r2SCAN+rVV10 gives C24H16HgMn2N4S6Sb2 (P-1) an enthalpy of formation of -0.10 eV per atom.
r²SCAN gives CaYSi2 (Amm2) an enthalpy of formation of -0.71 eV per atom.
r2SCAN+rVV10 predicts that C17H16OS (P-1) has an enthalpy of formation of -0.07 eV per atom.
r2SCAN+U predicts that AlNpF6 (Fm-3m) has an enthalpy of formation of -3.94 eV per atom.
r²SCAN gives CoNiSi (Pnma) an enthalpy of formation of -0.41 eV per atom.
r²SCAN predicts that Bi3Ga5O12 (Ia-3d) has an enthalpy of formation of -1.78 eV per atom.
r²SCAN gives Li4CeSc3S8 (R-3m) an enthalpy of formation of -2.00 eV per atom.
r²SCAN gives RhZn3 (P6_3/mmc) an enthalpy of formation of -0.36 eV per atom.
r²SCAN gives LaCu6Si2 (P4/mmm) an enthalpy of formation of -0.29 eV per atom.
r²SCAN gives La3Au2Zn9 (Immm) an enthalpy of formation of -0.44 eV per atom.
r²SCAN predicts that Ba5Ga2Al3Ge (P-6m2) has an enthalpy of formation of -0.49 eV per atom.
r2SCAN+rVV10 gives C15H12Br2N2 (P-1) an enthalpy of formation of 0.03 eV per atom.